Simulation summary

1. near-interface Ga dangling bond (three N neighbours) with an extra H, Si3N4 on GaN(1-100), 0.6 Å from interface 1 on the GaN side: HSE06 (remark: one site in one model; a metastable level; a lower structure may be missing; the carrier is trapped on other atoms nearby; this method missed its lab check) E(+1/0) − EV, with EV of GaN 1.11 eV
2. interstitial O near the interface of SiO2 on the polar faces of GaN, 5.1 Å into the GaN from interface 2, the N face, (000-1), of GaN against SiO2, bonded to 4 Ga at charge +2, bonded to 3 Ga at charge -2: TASK (remark: one site in one model; a metastable level in HSE06; the same calculation in HSE06 missed its lab check) E(0/-1) − EV, with EV of GaN 2.87 eV, E(-1/-2) − EV, with EV of GaN 1.67 eV